Q: What does DFT (r2SCAN) give for interstitial Ni in Si2CN4 (Aea2)?
A: The distance from the Ni atom to its nearest neighbour, N (charge +2) is 2.08 Å, the distance from the Ni atom to its nearest neighbour, N (charge +1) is 2.06 Å, the distance from the Ni atom to its nearest neighbour, N (charge 0) is 1.90 Å, the distance from the Ni atom to its nearest neighbour, C (charge -1) is 1.82 Å, the distance from the Ni atom to its nearest neighbour, C (charge -2) is 1.87 Å and the distance from the Ni atom to its nearest neighbour, C (charge -3) is 1.81 Å.